Simulation summary

| formula | symmetry | theory | remark | mixing enthalpy with respect to I-4 Na2CdSnTe4 and I-4 Li2CdSnTe4 [meV atom⁻¹] |
|---|---|---|---|---|
| NaLiCdSnTe4 | I-4, #82 | r²SCAN | doubtful: the cell and its end members may not have kept one structure | -1.419 |